Computed values

Within a hydrogen-like model (on r²SCAN+rVV10's band mass), the point defect V_S in beta-HgS [F-43m, cubic] (remark: a hydrogen-like estimate) is found to have a HSE06-calculated depth of the deepest anion vacancy defect level, measured from the nearer of the VBM and CBM of 0.01 eV and an EC − ED (HSE06) of 0.00 eV.
The point defect V_O in tetragonal KNaNbO5Pr [P4/nmm, tetragonal] was studied in the study of a defect in HSE06 (on r²SCAN's structures) (remark: 4f levels left out), where its HSE06-calculated depth of the deepest anion vacancy defect level, measured from the nearer of the VBM and CBM equals 1.03 eV and its EC − ED (HSE06) equals 1.01 eV.